Calculated properties

Calculations on *Al(CH$_{3}$)$_{3}$ → *Al(CH$_{3}$)$_{2}$ + *CH$_{3}$ on the Al-terminated (110) facet of Al$_{3}$Ti with harmonic transition-state theory on RPBE//rev-vdW-DF2 (remark: no saddle, as the path falls straight to the products; further bonds break past the saddle) yield a log10(k$_{f}$/s⁻¹) at 200 °C of 13.0, a log10(k$_{f}$/s⁻¹) at 300 °C of 13.1, a log10(k$_{f}$/s⁻¹) at 400 °C of 13.1, a log10 of the reverse rate constant in s⁻¹ at 300 °C, per site at unit coverages of 9.1 and a reactive sticking coefficient at 300 °C (log10) of -5.2.
Calculations on the RhF* → Rh* + F* step on the mixed Al–Rh-terminated RhAl(110) slab with harmonic transition-state theory on optB88-vdW//rev-vdW-DF2 (remark: the same calculation in rev-vdW-DF2 missed its lab check on barriers) yield a log10(k$_{f}$/s⁻¹) at 200 °C of 8.6, a log10(k$_{f}$/s⁻¹) at 300 °C of 9.3, a log10(k$_{f}$/s⁻¹) at 400 °C of 9.8 and a log10 of the reverse rate constant in s⁻¹ at 300 °C, per site at unit coverages of 3.5.
Calculations on the reaction Ru(tmm)(CO)3* → Ru(tmm)(CO)2* + CO* on Ru(0001) precovered with 5.0 O per nm² (1.59 nm² cell, tmm: trimethylenemethane) with harmonic transition-state theory on RPBE//rev-vdW-DF2 (remark: may be too fast, as any rise to the separated fragments isn't counted) yield a log10(k$_{f}$/s⁻¹) at 200 °C of 12.7, a log10(k$_{f}$/s⁻¹) at 300 °C of 12.8, a log10(k$_{f}$/s⁻¹) at 400 °C of 12.8 and a log10 γ (reaction probability per gas-phase collision with the surface, no blocking by the layer, 300 °C) of -5.2.
With harmonic transition-state theory on RPBE//rev-vdW-DF2, we obtain for the splitting of surface-bound OH into adsorbed hydrogen and oxygen atoms on Si-terminated CoSi$_{2}$(111) a log10(k$_{f}$/s⁻¹) at 200 °C of 2.3, a log10(k$_{f}$/s⁻¹) at 300 °C of 4.0, a log10(k$_{f}$/s⁻¹) at 400 °C of 5.2 and a log10 of the reverse rate constant in s⁻¹ at 300 °C, per site at unit coverages of 6.9.